gas-phase GaF2Cl fragmenting into GaFCl and atomic fluorine | r²SCAN-D4//ωB97X-D3(BJ) (remark: not checked against measurements) | bond dissociation energy at 0 K 5.08 eV
bare tungsten(110), reaction [C4H10N]* + MoCl5 → Cl* + [C4H10N]MoCl4 at a full inhibitor layer of butylamine (bound by BuNH2 → C4H10N* + ½ H2; 6.1 per nm²), 10 Pa gas pressure, 1.48 nm² cell | transition-state theory on optB88-vdW//r²SCAN+rVV10 (remark: not checked against measurements; each molecule is taken to wait as the bound ion; from a constrained structure, not a true saddle; other bonds change too; the adsorbed precursor is ionized, so this holds only at about one per cell; the top may be a constrained point on the way into the layer; with estimated vibrations) | log10 of the net rate per site in s⁻¹, ignoring competing reactions (250 °C) -7.4 | log10 of the net rate per site in s⁻¹, ignoring competing reactions (400 °C) -5.4 | log10 of the net rate per site in s⁻¹, ignoring competing reactions (550 °C) -4.5
Nb,N-codoped polar orthorhombic HfO2 (Pca2₁) with Nb on 3.12% of cation sites and N on 1.56% of anion sites, σ = 0, single SQS configuration, Hf31NbO63N | r2SCAN | mean static permittivity (at fixed strain) 22.3 | static permittivity along the long axis a (at fixed strain) 19.4 | static permittivity along b (at fixed strain) 24.4 | static permittivity along the polar axis c (at fixed strain) 23.1
aqueous conversion of [OsO4(OH)2]²⁻ (distorted octahedral, singlet) to [OsO5]²⁻ (trigonal bipyramidal, singlet), stoichiometry completed with H₂O(l) | LC-ωPBE-D3(BJ)/SMD//B3LYP-D4 with no outer waters (remark: not checked against measurements) | standard Gibbs energy change at 25 °C -2.1 kJ/mol
Al3Ta [I4/mmm], (213) surface, outer planes as cut: Al/Al/Al/Ta at depths of 0.0/0.4/0.7/1.1 Å, axes: 3.8 × 3.8 × 8.6 Å | RPBE//rev-vdW-DF2 (remark: not checked against measurements) | work function 4.22 eV; vs experimental value: Al3Ta (phase not stated): work function = 3 eV (1500 K, approximate)
corundum (aluminum(III) oxide), Na_Al defect, defects of charge -2 at 1 × 10²⁰ cm⁻³, no scattering by free electrons or holes | PBEsol (partly with r²SCAN force constants) + T-matrix and Boltzmann transport (remark: the same calculation in r2SCAN missed its lab check on dopants that give free carriers; the defect's scattering is probably a little low) | mean phonon-defect scattering rate (2 THz) 0.42 ns⁻¹ | mean phonon-defect scattering rate (3 THz) 2.2 ns⁻¹ | mean phonon-defect scattering rate (4 THz) 7.7 ns⁻¹ | mean phonon-defect scattering rate (6 THz) 78 ns⁻¹ | mean phonon-defect scattering rate (8 THz) 110 ns⁻¹ | mean phonon-defect scattering rate (12 THz) 150 ns⁻¹
amorphous InGaZnO4 of low density (5.53 g/cm³), Ga atom (bonded to 4 O at 1.83 to 1.93 Å), defect-free, quenched sample 3 | LAK on r²SCAN geometries (remark: such values missed their lab check; a learned potential made the glass; the sign means little, as η is near 1) | quadrupole coupling C_Q of ⁷¹Ga -15.6 MHz
cubic boron nitride [F-43m], F_i defect, q = -1 | r2SCAN | distance from F to B (the 4 nearest B) 1.59 Å | stretching force constant between F and B (the 4 nearest B) -1.3 eV/Å² | distance from F to N (the 6 nearest N) 1.97 Å | stretching force constant between F and N (the 6 nearest N) 20.5 eV/Å²
Tm-substituted polar orthorhombic ZrO2 with Tm on 12.5% of cation sites and 3.12% of the O sites vacant to compensate it, σ = 0, single SQS configuration, Zr28Tm4O62 | LDA (remark: not checked against measurements; the polar phase is strongly distorted) | Hill bulk modulus 220 GPa | Hill shear modulus 88 GPa
tetragonal P42/nmc ZrO2 with Y substituting 12.5% of the cation sites and charge-compensating vacancies on 3.12% of the O sites, film constrained in plane to the (111) net of the polar phase, biaxially strained by +2%, own lowest-energy orientation, alloy modeled by one Zr28Y4O62 SQS | r²SCAN+rVV10 (remark: this method missed its lab check; the tetragonal cell is distorted, and is tetragonal only on average; linear only in small fields) | mean static permittivity (at fixed strain) 44.0 | static permittivity normal to the film (at fixed strain, with its fourfold axis at about 55° to the film's normal) 26.3 | lowest principal static permittivity (at fixed strain) 26.1 | middle principal static permittivity (at fixed strain) 40.8 | highest principal static permittivity (at fixed strain) 65.2
the gas-phase dissociative ionization e⁻ + MoF2Cl2 → MoF2Cl⁺ + Cl + 2 e⁻ | CCSD(T)//ωB97X-D3(BJ) (remark: not checked against measurements) | thermochemical threshold energy at 0 K 12.51 eV
amorphous MoO3 slab with a surface OH density of 4.1 per nm², modeling the native oxide on molybdenum, tetraisopropoxohafnium adsorbed, 1.46 nm² surface unit cell | transition-state theory on rev-vdW-DF2//r²SCAN+rVV10 (remark: not checked against measurements; includes a rearrangement of the surface; one patch of a glass that a learned potential made) | Arrhenius activation energy of molecular desorption (250 °C) 1.58 eV | log10 of the rate constant of molecular desorption in s⁻¹ (150 °C) 2.9 | log10 of the rate constant of molecular desorption in s⁻¹ (250 °C) 6.6 | log10 of the rate constant of molecular desorption in s⁻¹ (350 °C) 9.0 | log10 of the rate constant of molecular desorption in s⁻¹ (450 °C) 10.7
threefold-coordinated Si atom (neighbors Ge, O and Si) with H added near the interface of HfO2/SiO2 on Si0.75Ge0.25(001) biaxially strained to match Si, 0.6 Å into Si0.75Ge0.25 from interface 1 (top (001) face of Si0.75Ge0.25, in contact with SiO2) | HISS (remark: one site in one model; a lower structure may be missing; the same calculation in HSE06 missed its lab check) | binding energy (positive if bound) relative to a free H atom (charge 0 before and after) 3.59 eV | binding energy (positive if bound) relative to a free H atom (Fermi level at the VBM of Si0.75Ge0.25) 3.25 eV | binding energy (positive if bound) relative to a free H atom (Fermi level at mid-gap of Si0.75Ge0.25) 3.59 eV | binding energy (positive if bound) relative to a free H atom (Fermi level at the CBM of Si0.75Ge0.25) 3.59 eV
a free-standing (111) film of 5 cation layers cut from monoclinic (P21/c) ZrO2, with 2 × (O replaced by NH) on each face per 49 Å² cell | one-shot HSE06 on r²SCAN+rVV10 orbitals and geometries (remark: not checked against measurements; sensitive to the arrangement of H; the k-mesh can miss a band edge) | ionisation energy (mean of both faces) 6.73 eV | electron affinity (mean of both faces) 1.58 eV | calculated band gap (counting any surface states) 5.15 eV
Si–O bond cleavage in the low-k organosilicate cluster model Si(OSiH3)2(CH3)–OSiH3 by F⁻ with NH4⁺ in aqueous solution, 3 extra explicit H2O, [preassociated etchant] = 1 M, associative mechanism | PBE0-D3(BJ)/SMD//B3LYP-D4 (remark: this method missed its lab check) | Gibbs energy of the reactant complex relative to the separated reactants (25 °C) 31.9 kJ/mol | Gibbs energy of the first transition state relative to the separated reactants (Si-F forms, 25 °C) 62.9 kJ/mol | Gibbs energy of the intermediate relative to the separated reactants (adduct, 25 °C) 55.3 kJ/mol | Gibbs energy of the second transition state relative to the separated reactants (Si-O breaks, 25 °C) 79.9 kJ/mol | Gibbs energy of the product complex relative to the separated reactants (25 °C) 56.5 kJ/mol
aluminum-doped monoclinic HfO2 (P21/c) with a dopant cation fraction of 12.5%, compensating oxygen vacancies at a site fraction of 3.12% and the dopants filling neighboring cation planes one by one along the polar phase's c direction, σ = 0, Hf28Al4O62 supercell | LDA | mean static permittivity (at fixed strain) 17.0 | lowest principal static permittivity (at fixed strain) 14.5 | middle principal static permittivity (at fixed strain) 17.0 | highest principal static permittivity (at fixed strain) 19.5
rutile tin(IV) oxide, Fe_i defect | r2SCAN | Bader charge of the Fe atom (defect charge +4) 1.75 e | Bader charge of the Fe atom (defect charge +3) 1.79 e | Bader charge of the Fe atom (defect charge +2) 1.36 e
rutile TiO2 with 1 C for Ti in 8 formula units, stress-free, space group Cm, the ideal rutile cell's axes a ≤ b | LDA (remark: not checked against measurements; the cell is polar, so this may be a frozen ferroelectric's response; undoped rutile TiO2 comes out much too soft; includes local shifts around the defects) | ionic polarization from formal charges 34.9 μC/cm²
gaseous SbI, name: antimony monoiodide | r²SCAN-D4//ωB97X-D3(BJ) (remark: not checked against measurements; probably a little low, as the bonds to iodine come out too short) | vertical electron affinity 1.44 eV | anion vertical detachment energy 1.59 eV
α-cristobalite SiO2(101) with 4.9 single silanols per nm², In atom (in C2H6In; bonded to 2 C, and to 2 O of the surface) of the adsorbed product of the step O-H* + InMe3 → O-InMe2* + CH4, coverage 0.61 per nm² | PBEsol ΔSCF on r²SCAN+rVV10 geometries (remark: its lab check passed, but had no case like this; its calibration, in a metal, may not carry over; the product may have lower forms) | core-level In 3d5/2 binding energy (from the vacuum level of the adsorbate-free surface, calibrated to one measured line) 450.40 eV
4H-SiC [P63mc], Be on Si's site, 4H polytype, hexagonal (h) Si site, charge -2 | r2SCAN | displacement of Be from the lattice site 0.00 Å
amorphous In-Ga-Zn oxide (In:Ga:Zn = 3:2:1), O atom (bonded to 2 In and 1 Ga; 3.80 Å from the defect) at interstitial H (charge -1; as a hydroxyl; nearest metals Zn at 2.5 Å, Ga at 2.5 Å, In at 2.7 Å, In at 2.8 Å and Ga at 3.0 Å) | HSE06 on r²SCAN geometries (remark: such values missed their lab check; a learned potential made the glass; metals trap two of the electrons, and in HSE06 such forms are almost never as stable as charge +1) | quadrupole coupling C_Q of ¹⁷O 5.54 MHz
the reaction H2* + O* → OH* + H* on Ru/Si-terminated CsCl-type RuSi(110) | harmonic transition-state theory on RPBE//rev-vdW-DF2 | log10 of the forward rate constant in s⁻¹ (200 °C, per site at unit coverages) 5.3 | log10 of the forward rate constant in s⁻¹ (300 °C, per site at unit coverages) 6.6 | log10 of the forward rate constant in s⁻¹ (400 °C, per site at unit coverages) 7.5 | log10 of the backward rate constant in s⁻¹ (300 °C, per site at unit coverages) 3.0
β-MoSi2 [P6222], interstitial Ta | HSE06 (remark: an unsure finite-size correction; a lower state may be missing; the guest may have taken a host atom's site; spin-orbit coupling matters here, and is left out; less sure for a partly filled d or f shell; this method missed its lab check) | transition level above valence band (+1/-1) 0.25 eV | transition level below conduction band (+1/-1) 0.28 eV
the gas-phase dissociative ionization e⁻ + S2F2 → SSF + F⁺ + 2 e⁻, parent molecule: disulfur difluoride | B2GP-PLYP-D3(BJ)//ωB97X-D3(BJ) (remark: not checked against measurements) | thermochemical threshold energy at 0 K 20.40 eV
loss of one O atom from adsorbed CH3C(CH3)(O)N to the Cu(111) surface, leaving CH3C(CH3)N* and O* | harmonic transition-state theory on rev-vdW-DF2 (remark: this method missed its lab check on barriers) | log10 of the forward rate constant in s⁻¹ (200 °C) 11.4 | log10 of the forward rate constant in s⁻¹ (300 °C) 11.7 | log10 of the forward rate constant in s⁻¹ (400 °C) 12.0 | log10 of the backward rate constant in s⁻¹ (300 °C, per site at unit coverages) 4.7
clean TiN(100) surface, reaction RuO4 → RuO3* + O* at a full inhibitor layer of pyrrole (bound by pyrrole → C4H4N* + ½ H2; 3.9 per nm²), less one molecule per cell,, 10 Pa gas pressure, 1.78 nm² cell | transition-state theory on r²SCAN+rVV10 (remark: not checked against measurements; an unconfirmed saddle; other bonds change too; the inhibitors move aside, over an unknown barrier; with estimated vibrations) | log10 of the reverse rate constant in s⁻¹ (250 °C) -10.2
Li + S system (two neutral atoms in free space), lowest-energy electronic solution found, classical scattering integral over the repulsive part of the pair potential, energy as ECM | scalar-relativistic Hartree-Fock (remark: not checked against measurements) | momentum-transfer cross section (at 100 eV) 1.42 Å² | momentum-transfer cross section (at 300 eV) 0.678 Å² | momentum-transfer cross section (at 1000 eV) 0.249 Å² | momentum-transfer cross section (at 3000 eV) 0.0763 Å²
gas-phase ion-pair formation e⁻ + RuCpH → RuCp⁺ + H⁻ + e⁻ | CCSD(T)//ωB97X-D3(BJ) (remark: not checked against measurements; some of this molecule's thresholds have a large triples correction) | thermochemical threshold energy at 0 K 8.22 eV
monoclinic hafnium(IV) oxide, La_Hf defect, charge +2, spin 3/2, about C1 symmetry, nucleus: O with 3 Hf at 2.13 to 2.28 Å and 1 O at 2.37 Å, with the most spin | DD-PBE0 on HSE06 geometries (remark: a lower, rearranged state exists) | isotropic ¹⁷O hyperfine coupling a -14.1 MHz | axial ¹⁷O hyperfine coupling b (A∥ = a + 2b) -39.5 MHz | quadrupole coupling eQVzz/h of ¹⁷O -13.8 MHz | net spin on the atom (in its Voronoi cell) 0.790 electrons
a-In–Ga–Zn–O with cation ratio In:Ga:Zn = 1:2:1, Ga atom (bonded to 5 O; 3.79 Å from the defect) at an O vacancy (charge 0; the missing O was bonded to 1 In, 2 Ga and 1 Zn; nearest metals In at 1.4 Å, Ga at 1.8 Å, Zn at 2.5 Å, Ga at 2.5 Å and Ga at 3.5 Å) | HSE06 on r²SCAN geometries (remark: such values missed their lab check; a learned potential made the glass) | quadrupole coupling C_Q of ⁷¹Ga -10.3 MHz
bare Ru(0001), HfCl4 adsorbed on a full inhibitor layer of pivalic acid (bound by tBuCOOH → C5H9O2* + ½ H2; 3.8 per nm²), less one molecule per cell,, 1.57 nm² cell | rev-vdW-DF2//r²SCAN+rVV10 (remark: not checked against measurements; it binds more strongly between the inhibitors) | molecular adsorption energy (negative if bound) -0.45 eV